Simulation summary

Task: estimate the r²SCAN+rVV10 result for Bi$_{2}$Sn$_{3}$Te$_{2}$S$_{4}$ (R-3m, #166).
Answer: bismuth 6s occupation number per atom 2.0, centre of gravity of the occupied Bi 6s states with respect to the top of the valence band -11.10 eV, bismuth 6p occupation number per atom 2.5, tin 5s occupation number per atom 1.9, centre of gravity of the occupied Sn 5s states with respect to the top of the valence band -5.98 eV and tin 5p occupation number per atom 1.6

Q: What does r2SCAN give for Sr2NiRh3Ga4 (P-4m2)?
A: The gallium 4p occupation number per atom is 2.2 and the centre of gravity of the occupied Ga 4p states with respect to the Fermi energy is -2.85 eV.

Q: What does r2SCAN give for TlNbWO6 (Imma)?
A: The tungsten 5d occupation number per atom is 3.0, the centre of gravity of the occupied W 5d states with respect to the top of the valence band is -4.11 eV, the oxygen 2p occupation number per atom is 4.8 and the centre of gravity of the occupied O 2p states with respect to the top of the valence band is -2.16 eV.

Q: What does r²SCAN+rVV10 give for Fr$_{2}$RbBiCl$_{6}$ (P2$_{1}$/c, #14)?
A: The rubidium 4p occupation number per atom is 6.0, the centre of gravity of the occupied Rb 4p states with respect to the top of the valence band is -8.82 eV, the bismuth 6s occupation number per atom is 2.0, the centre of gravity of the occupied Bi 6s states with respect to the top of the valence band is -8.59 eV, the bismuth 6p occupation number per atom is 1.8 and the chlorine 3p occupation number per atom is 5.6.